DFT results

Formula	Symmetry	Case	Theory	Average DOS within approximately ±0.4 eV of the Fermi level [states/eV per atom]	Spin polarization P close to the Fermi level [%]	M_tot per cell [μB]	Maximum local spin moment [μB]
Ir4Co	C2/m	neutral Co-on-Ir antisite, 30-atom cell	r2SCAN meta-GGA	0.942	-12.40	16.39	2.008